Computed values

Zn$_2$Cr$_7$Se$_3$S$_6$ [P$\bar{3}$1m] was studied in DFT-r2SCAN, where its lattice mismatch strain on GaN(0001) (best symmetry-preserving match) equals 1.4 %, its smallest commensurate supercell area on GaN(0001) with strain ≤ 2% equals 35 Å², its misfit strain for the best simple symmetry-preserving match to GaN(0001) equals 1.4 % and its ε$_{misfit}$ on GaN(0001) (best simple lattice match) equals 1.4 %.